Calculated properties

We ran DFT-PBEsol on the band of the Si-O stretch of OH bonded to Si (mixed with the motion of the slab's own bonds; 4 modes per cell) at the reacting site after the step O-H* + SiMe3Cl → O-SiMe2Cl* + CH4 on (101) surface of α-cristobalite SiO2 with 4.9 Q³ silanols/nm² (1.6 nm² cell) (remark: the product may have lower forms) and found that its mean length of the stretching bonds is 1.630 Å.
When the band of the antisymmetric N-H stretch of weakly hydrogen-bonded NH2 bonded to Si (one mode per cell) at the reacting site before the step N-H* + SiHCl3 → N-SiHCl2* + HCl on β-Si3N4(0001) functionalized with NH2 at 6.0/nm² and NH at 6.0/nm² (1.5 nm² cell) is calculated with r²SCAN+rVV10, the mean length of the stretching bonds is 1.011 Å, the Cartesian force constant between the bond's two atoms (along the bond) is 41.9 eV/Å² and the hydrogen-bond length from H to N is 2.24 Å.
We ran rev-vdW-DF2 on the band of the antisymmetric C-H stretch of CH3 bonded to Al (2 modes per cell) at the reacting site before the step O-AlMe(OiPr)* + H2O → O-Al(OH)(OiPr)* + CH4 (earlier: AlMe2(OiPr) monomer binds at O-H and loses Me as CH4) on a-InGaZnO4 (6.9 OH/nm²) (1.2 nm² cell) (remark: one small patch, and a learned potential made the glass) and found that its mean length of the stretching bonds is 1.103 Å.
When the band of the C-C stretch of CH bonded to two C and Ru (the 3rd highest in wavenumber of 4 such; one mode per cell) at the reacting site after the step RuCp2 → Ru(C5H5)* + C5H5* on Ru(0001) covered by a quarter monolayer of hcp-hollow O in a (2×2) structure (1.0 nm² cell) is calculated with DFT-PBEsol (remark: the product may have lower forms), the mean length of the stretching bonds is 1.432 Å.
We ran rev-vdW-DF2 on the band of the antisymmetric W-F stretch of F bonded to Mo and W (the lower in wavenumber of 2 such; one mode per cell) at the reacting site before the step WF4* → WF3* + F* (earlier: WF6 dissociates at its bond to F, then the fragment gives F to the face) on uncovered (110) face of molybdenum (1.1 nm² cell) and found that its mean length of the stretching bonds is 1.995 Å.
When the band of the O-H stretch of weakly hydrogen-bonded OH bonded to Hf and two La (one mode per cell) at the reacting site before the step O-HfCl3* + H2O → O-HfCl2(OH)* + HCl (earlier: HfCl4 binds at O-H and loses Cl as HCl) on hydroxylated h-La2O3(0001) (10.0 OH nm⁻²) (1.2 nm² cell) is calculated with DFT-PBEsol (remark: one of several forms of this termination), the mean length of the stretching bonds is 0.982 Å.
When the band of the Si-O stretch of OH bonded to Si (mixed with the bend of OH bonded to Si; motion of the slab's own bonds; the higher in wavenumber of 2 such; one mode per cell) at the reacting site after the step H2O(g) → OH* + H* (at the two atoms of one dimer (bare Si and bare Ge)) on Si(001)-(2×1):H surface (termination intact outside the sites involved) (2.4 nm² cell) is calculated with r²SCAN+rVV10 (remark: the product may have lower forms), the mean length of the stretching bonds is 1.659 Å, the Cartesian force constant between the bond's two atoms (along the bond) is 24.4 eV/Å² and the share of the named motion in the band is 53 %.
We ran DFT-PBEsol on the band of the Zn-O stretch of OH bonded to Zn (4 modes per cell) on hydroxyl-terminated wurtzite-type ZnO(10-10) with 3.0 terminal and 3.0 bridged OH per nm² plus 3.0 coadsorbed H2O per nm² (1.3 nm² cell) and found that its mean length of the stretching bonds is 1.946 Å.
We ran rev-vdW-DF2 on the band of the antisymmetric C-H stretch of CH2 bonded to C and Ir (one mode per cell) at the reacting site before the step Et* + H* → C2H6 (earlier: C2H6 dissociates at a bond to H) on uncovered (111) face of iridium (1.0 nm² cell) and found that its mean length of the stretching bonds is 1.102 Å.
We ran r²SCAN+rVV10 on the band of the O-H stretch of OH bonded to Hf and Mo (one mode per cell) at the reacting site after the step O-MoF5* + H2O → O-MoF4(OH)* + HF (earlier: MoF6 binds at O-H and loses F as HF) on hydroxylated m-HfO2(-111) surface (OH coverage: 2.3 nm⁻² terminal, 2.3 nm⁻² bridging) (1.3 nm² cell) (remark: other bonds also changed, which the equation doesn't show; the product may have lower forms) and found that its mean length of the stretching bonds is 0.964 Å and its Cartesian force constant between the bond's two atoms (along the bond) is 48.3 eV/Å².
When the band of the antisymmetric Mo-F stretch of F bonded to Mo and W (mixed with the W-F stretch of F bonded to Mo and W; 2 modes per cell) at the reacting site after the step MoF6 → MoF5* + F* on uncovered (110) face of tungsten (1.1 nm² cell) is calculated with DFT-PBEsol (remark: the product may have lower forms), the mean length of the stretching bonds is 2.025 Å.
When the band of the symmetric B-H stretch of BH2 bonded to two Ge (one mode per cell) at the reacting site after the step BH3(g) → BH2* + H* (at the two atoms of one dimer (bare Ge and bare Ge)) on bare Ge(001)-2×1 (2.6 nm² cell) is calculated with r²SCAN+rVV10 (remark: other bonds also changed, which the equation doesn't show; the product may have lower forms), the mean length of the stretching bonds is 1.201 Å and the Cartesian force constant between the bond's two atoms (along the bond) is 20.7 eV/Å².
We ran rev-vdW-DF2 on the band of the Si-N stretch of NH2 bonded to Si (2 modes per cell) on amorphous Si2N2O at surface coverages of 1.7 nm⁻² for NH2, 3.4 nm⁻² for OH and 3.4 nm⁻² for NH (1.2 nm² cell) (remark: one small patch, and a learned potential made the glass) and found that its mean length of the stretching bonds is 1.715 Å.
We ran DFT-PBEsol on the band of the symmetric Mo-O stretch of O bonded to Mo and Y (one mode per cell) at the reacting site after the step O-H* + MoO2Cl2 → O-MoO2Cl* + HCl on hydroxylated bixbyite Y2O3(111), with 3.1 bridging OH per nm² (1.9 nm² cell) (remark: the product may have lower forms) and found that its mean length of the stretching bonds is 1.730 Å.
We ran r²SCAN+rVV10 on the band of the Al-N stretch of NH2 bonded to Al (one mode per cell) at the reacting site after the step N-H* + Hf(NEtMe)4 → N-Hf(NEtMe)3* + HNEtMe on (10-10) face of AlN whose topmost Al atoms each carry one NH2 and whose topmost N atoms each carry one H (0.9 nm² cell) (remark: the product may have lower forms) and found that its mean length of the stretching bonds is 1.825 Å.
When the band of the O-H stretch of weakly hydrogen-bonded OH bonded to two Al (the higher in wavenumber of 2 such; one mode per cell) at the reacting site after the step O-SiMe3* + Al2Me6 → O-Al2Me5* + SiMe4 (earlier: SiMe3(NMe2) binds at O-H and loses NMe2 as HNMe2) on hydroxylated α-Al2O3(0001) (15.3 bridging OH/nm²) (1.4 nm² cell) is calculated with r²SCAN+rVV10 (remark: the product may have lower forms), the mean length of the stretching bonds is 0.957 Å, the Cartesian force constant between the bond's two atoms (along the bond) is 50.6 eV/Å² and the hydrogen-bond length from H to C is 2.27 Å.